## second transition state in the aqueous cleavage of the Si-Br bond of Si(SiH3)3-Br (a cluster model of silicon after a halogen's etch) by water, 3 further explicit waters, in pure water, associative path; at this point: Si-Br breaks and H transfer
B3LYP-D4/C-PCM results
length of the Si–Br bond to the leaving group: 3.057 angstrom
imaginary frequency (absolute value): 326 1/cm

## TS of the ligand exchange TaBr$_5$(g) + SiH$_2$Cl$_2$(g) → TaBr$_4$Cl(g) + SiH$_2$BrCl(g), on the S = 0 spin surface
ωB97X-D3(BJ) results
length of the forming Si–Br bond: 2.54 angstrom
Mayer bond index for the forming Si-Br bond: 0.61

## the reactant complex of the gas-phase silylation MoBr4 + Si2H6 → Mo(SiH3)Br3 + SiH3Br, triplet
ωB97X-D3(BJ) results
Si-Br bond distance (bond that forms during the reaction): 3.50 angstrom
bond order (Mayer) of the Si–Br bond formed on going from reactants to products: 0.03

## gaseous SiBr⁻, triplet, anion of: bromosilylidyne radical
ωB97X-D3(BJ) results
silicon–bromine distance: 2.403 angstrom

## gaseous SiBr(OMe)⁺, doublet, cation of: bromo(methoxo)silicon
ωB97X-D3(BJ) results
silicon–bromine distance: 2.130 angstrom
silicon–oxygen distance: 1.557 angstrom
angle Br-Si-O: 119 °

## transition structure for the gas-phase conversion of MoO$_2$Br$_2$ and Si(OCH$_3$)(OSiH$_3$)$_3$ into MoO$_2$(CH$_3$O)Br and SiBr(OSiH$_3$)$_3$, singlet path; second reactant: a molecular model of a methoxy group; surface modeled: silica
ωB97X-D3(BJ) results
length of the forming Si–Br bond: 2.31 angstrom
Mayer bond index for the forming Si-Br bond: 0.78

## TS of the ligand exchange TaBr$_5$(g) + SiCl$_4$(g) → TaBr$_4$Cl(g) + SiBrCl$_3$(g), on the S = 0 spin surface
ωB97X-D3(BJ) results
length of the forming Si–Br bond: 2.47 angstrom
Mayer bond index for the forming Si-Br bond: 0.71

## product complex of the vapor-phase ligand redistribution MoO$_2$Br$_2$ + Si$_2$H$_6$ → MoH(O)$_2$Br + SiH$_3$SiH$_2$Br, spin multiplicity 1
ωB97X-D3(BJ) results
Si-Br bond distance (bond that forms during the reaction): 2.26 angstrom
bond order (Mayer) of the Si–Br bond formed on going from reactants to products: 0.97

## the transition state of the gas-phase ligand exchange SiBr4 + Al(CH3)2Cl → SiBr3Cl + Al(CH3)2Br, singlet path
ωB97X-D3(BJ) results
Si-Br distance (breaking bond): 2.48 angstrom
breaking-bond Si-Br MBO: 0.71
Al-Cl distance (breaking bond): 2.31 angstrom
breaking-bond Al-Cl MBO: 0.60
length of the forming Si–Cl bond: 2.30 angstrom
Mayer bond index for the forming Si-Cl bond: 0.73

## saddle point for gas-phase formation of SiH$_2$BrSiBr$_3$ from SiBr$_4$ and SiH$_2$ by insertion, on the S = 0 spin surface
ωB97X-D3(BJ) results
Si-Br distance (breaking bond): 2.26 angstrom
breaking-bond Si-Br MBO: 0.99
Si···Si distance (forming bond): 2.89 angstrom
Mayer bond order for the newly forming silicon–silicon bond: 0.33
length of the forming Si–Br bond: 2.57 angstrom
Mayer bond index for the forming Si-Br bond: 0.51